First-principles data

We ran PBEsol ΔSCF on r2SCAN+rVV10 geometries on a Pt atom (in C9H15Pt; bonded to 8 C) of the adsorbed product of the step Pt(MeCp)Me3 → C9H15Pt* + H* (Pt(MeCp)Me3 dissociates at a C-H bond of the ring's methyl) on uncovered (111) face of platinum (surface concentration Γ = 0.94 nm⁻²) (remark: not checked against measurements; the program warned about the relaxation's electronic state; the product may have lower forms; a charge-transfer final state, so the main line may lie higher; less sure for a transition metal in a compound) and found that its core-level Pt 4f7/2 binding-energy shift (relative to Pt bonded to 8 C in gaseous Pt(MeCp)Me3, after adding the adsorbate-free surface's work function) is -0.14 eV.
When the reaction SnH4(g) → SnH3* + H* (dissociative adsorption; SnH3 goes to the Ge rest atom and H to the Ge adatom) at an adatom and the nearest rest atom (bare Ge and bare Ge) on clean Ge(111)-2×2 with adatoms (1.66 nm² cell) is calculated with HSE06-D3(BJ)//r2SCAN+rVV10 (remark: r2SCAN+rVV10 missed its lab check on barriers; a barrierless path may exist; a lower path may exist), the E_a (relative to the adsorbed state) is 0.49 eV, the E_TS − E(separated reactants) is 0.03 eV, the activation energy for the back reaction is 1.55 eV and the overall activation energy, largest rise from any state to a later one is 0.49 eV.